{"compound": "Fe7Al", "space_group": "I4/mmm", "system": "Si substituting for Al, 1 in 4", "method": "r2SCAN meta-GGA", "density of states within about 0.4 eV of the Fermi energy [states/eV per atom]": 0.564, "spin polarization near the Fermi level [%]": -40.79, "total spin magnetic moment of the cell [μB]": 70.36, "largest local spin magnetic moment μ_spin [μB]": 2.696}
{"compound": "Hf2S", "space_group": "P-3m1", "method": "HSE06 hybrid DFT", "density of states within about 0.4 eV of the Fermi energy [states/eV per atom]": 0.242}
{"compound": "Hf2FeIr", "space_group": "P4/mmm", "system": "Cr substituting for Fe, 1 in 8", "method": "DFT (PBEsol)", "density of states within about 0.4 eV of the Fermi energy [states/eV per atom]": 0.638, "spin polarization near the Fermi level [%]": 25.53, "total spin magnetic moment of the cell [μB]": 3.771, "largest local spin magnetic moment μ_spin [μB]": 1.005}
{"compound": "TiNb2WCo2", "space_group": "I4mm", "method": "optB88-vdW", "density of states within about 0.4 eV of the Fermi energy [states/eV per atom]": 1.125}
{"compound": "Sc5As4S", "space_group": "Immm", "method": "rMS-RPBEl", "density of states within about 0.4 eV of the Fermi energy [states/eV per atom]": 0.211}
{"compound": "BaAu2Ga2", "space_group": "I4/mmm", "system": "neutral Ga-on-Au antisite (Ga_Au), cell size N_atoms = 25", "method": "r²SCAN+SOC", "density of states within about 0.4 eV of the Fermi energy [states/eV per atom]": 0.453}
{"compound": "Au3Zn13", "space_group": "Amm2", "system": "neutral Zn-on-Au antisite (Zn_Au) (next to 1 Au and 11 Zn), cell size N_atoms = 32", "method": "DFT (PBEsol)", "density of states within about 0.4 eV of the Fermi energy [states/eV per atom]": 0.290}
{"compound": "YCo2Zn10", "space_group": "C2/m", "system": "neutral Zn-on-Co antisite (Zn_Co), cell size N_atoms = 26", "method": "r2SCAN meta-GGA", "density of states within about 0.4 eV of the Fermi energy [states/eV per atom]": 0.355, "spin polarization near the Fermi level [%]": -10.31, "total spin magnetic moment of the cell [μB]": 4.803, "largest local spin magnetic moment μ_spin [μB]": 1.669}
{"compound": "Hf4ZrS9Te", "space_group": "P3m1", "system": "neutral S vacancy (site 5 of 9), 45-atom cell", "method": "r²SCAN+D3(BJ)", "density of states within about 0.4 eV of the Fermi energy [states/eV per atom]": 0.282}
{"compound": "Mg2TaPd9", "space_group": "P4/mmm", "system": "In substituting for Mg, 1 in 8", "method": "DFT (PBEsol)", "density of states within about 0.4 eV of the Fermi energy [states/eV per atom]": 0.683}
{"compound": "La3Y5S8", "space_group": "R-3m", "method": "vdW-DF3-opt1", "density of states within about 0.4 eV of the Fermi energy [states/eV per atom]": 0.494}
{"compound": "Pd12InSb3", "space_group": "P4/mmm", "system": "Sb-site Sn (Sn_Sb) (site 1 of 2), on 1 of 6 sublattice sites", "method": "r2SCAN meta-GGA", "density of states within about 0.4 eV of the Fermi energy [states/eV per atom]": 0.380}